Calculated properties

sapphire (alumina), Zn-Mg pair (Zn_{Al}–Mg_{Al}), lowest-energy configuration for each charge state by DD-r2SCAN (remark: the supercell may bias an open shell's anisotropy; not checked against measurements) -> minimum principal component of the elastic dipole tensor, charge state -1, Fermi level at the valence band maximum (positive for expansion) 8.4 eV, elastic dipole tensor, middle principal component, q = -1, E_F at VBM, positive if the defect expands the lattice 20.4 eV, maximum eigenvalue of the elastic dipole tensor P_ij for q = -1 and E_F = E_VBM (positive = expansive) 22.1 eV